Computed values

Calculations on Hf5Zr3 (space group Pmm2) with r²SCAN yield an energy of formation of 0.0 eV/atom. With r²SCAN, we obtain for CuNb3Se6 (space group P63/mcm) a resistivity times mean free path along worst axis of 82.8 ×10⁻¹⁶ Ω m². Calculations on LiSrGaP2 (space group C2/m) with r²SCAN yield a volume of 21 Å³/atom. With r²SCAN, we obtain for BaTeO3 (space group Pnma) an electrons per atom (filled shells, Ba 5p) of 5.9, a band centre from the valence band top (filled shells, Ba 5p) of -10.66 eV, an electrons per atom (filled shells, Te 5s) of 1.3, a band centre from the valence band top (filled shells, Te 5s) of -7.92 eV, an electrons per atom (filled shells, Te 5p) of 2.0 and a band centre from the valence band top (filled shells, Te 5p) of -3.88 eV. With r2SCAN+U+rVV10, we obtain for Rb2NiHCl6 (space group C2/m) a field gradient Vzz (Rb) of 1.95 ×10²¹ V/m², a field gradient's asymmetry (Rb) of 0.53, a quadrupole coupling size (Rb) of 6.30 MHz, a highest NQR line (Rb) of 3.29 MHz, a field gradient Vzz (Ni) of 9.73 ×10²¹ V/m² and a field gradient's asymmetry (Ni) of 0.00. Calculations on C10H10N4O2 (space group P-1) with r2SCAN+rVV10 yield a hole mass (at 10° from [1−1−1]) of 5.7 m_e and a hole mass (at 19° from [111]) of 9.8 m_e. Calculations on BaCuZnP2 (space group C2/m) with r²SCAN yield a mean Bader basin volume (Ba) of 27.9 Å³, a mean Bader basin volume (Cu) of 13.3 Å³, a mean Bader basin volume (Zn) of 14.5 Å³ and a mean Bader basin volume (P) of 26.6 Å³. Calculations on ScCr3O9 (space group Cc) with r2SCAN+U yield an energy of formation of -2.1 eV/atom. Calculations on Ta2Be (space group I4/mcm) with r²SCAN (remark: metallic, and in good metals electrons carry most of the heat) yield a bulk over shear modulus of 1.53, a longitudinal sound speed of 5.15 km/s, a transverse sound speed of 3.04 km/s, a mean sound speed of 3.37 km/s, a Debye temperature of 409 K and a minimum lattice thermal conductivity of 1.0 W/(m K). With r²SCAN, we obtain for Ca3Ni4Zn2 (space group C2/m) an energy of formation of -0.2 eV/atom. With r2SCAN+rVV10, we obtain for NaScSn2F8 (space group P-1) an electron density of states mass of 0.90 m_e, an effective density of conduction states at 300 K of 2.1e+19 per cm³, a distance to the next conduction band of 0.60 eV, a hole mass of 3.1 m_e, a hole density of states mass of 4.6 m_e and an effective density of valence states at 300 K of 2.5e+20 per cm³. Calculations on CaMgIn2 (space group Fm-3m) with r²SCAN yield a volume of 25 Å³/atom.